| formula | system | theory | remark | nuclear quadrupole coupling constant C_Q of ²H [MHz] | EFG tensor asymmetry |
|---|---|---|---|---|---|
| amorphous Ga-Zn-O with Ga:Zn = 5:1 | H atom (of a hydroxyl; nearest O at 1.008 and 1.67 Å; its O has Ga at 1.93 Å (which has 4 O), Zn at 2.18 Å (3 O), Ga at 2.23 Å (5 O)) at interstitial H (charge -1; as a hydroxyl; nearest metals Ga at 2.4 Å, Ga at 2.6 Å, Zn at 2.6 Å, Ga at 2.7 Å and Zn at 2.9 Å) | r2SCAN | such values missed their lab check, which had only other elements; a learned potential made the glass; metals trap two of the electrons; includes a lasting rearrangement of the glass | 0.177 | 0.04 |
| amorphous oxide with a metal composition of In:Ga:Zn = 2:3:1 | H atom (of a hydroxyl; nearest O at 0.972 and 2.21 Å; its O has Ga at 2.01 Å (which has 5 O), In at 2.18 Å (6 O), In at 2.38 Å (6 O)) at interstitial H (charge +1; as a hydroxyl; nearest metals Ga at 2.5 Å, In at 2.6 Å, In at 2.8 Å, In at 2.8 Å and In at 3.1 Å) | HSE06 on r²SCAN geometries | such values missed their lab check, which had only other elements; a learned potential made the glass | 0.277 | 0.09 |
| amorphous In-Zn-O with In:Zn = 5:1 | H atom (of a hydroxyl; nearest O at 0.975 and 1.98 Å; its O has In at 2.18 Å (which has 6 O), In at 2.29 Å (6 O), In at 2.56 Å (6 O)) at interstitial H (charge +1; as a hydroxyl; nearest metals Zn at 2.5 Å, In at 2.6 Å, In at 2.7 Å, In at 2.9 Å and In at 3.1 Å) | HSE06 on r²SCAN geometries | such values missed their lab check, which had only other elements; a learned potential made the glass | 0.267 | 0.01 |
| amorphous Ga-Zn-O with Ga:Zn = 1:5 | H atom (neighbours Zn at 1.57 Å (which has 3 O), Zn at 1.67 Å (3 O); nearest O at 2.54 and 2.67 Å) at interstitial H (charge -1; as H on metal; nearest metals Zn at 1.6 Å, Zn at 1.7 Å, Zn at 2.8 Å, Zn at 3.1 Å and Zn at 3.2 Å) | HSE06 on r²SCAN geometries | such values missed their lab check, which had only other elements; a learned potential made the glass; usually not the lowest form at this charge; includes a lasting rearrangement of the glass | 0.089 | 0.28 |
| reduced-density amorphous InGaZnO₄ (ρ = 5.53 g cm⁻³) | H atom (neighbours In at 1.73 Å (which has 4 O); nearest O at 2.27 and 2.79 Å) at an O vacancy with one H 4.3 Å away (charge +1; as H on metal; the missing O was bonded to 3 Ga and 1 Zn; the metals nearest to the vacant site are Ga at 2.1 Å, Zn at 2.2 Å, Ga at 2.4 Å, Ga at 2.5 Å and Ga at 3.1 Å) | r2SCAN | such values missed their lab check, which had only other elements; a learned potential made the glass; the structure isn't a minimum in HSE06 | 0.053 | 0.05 |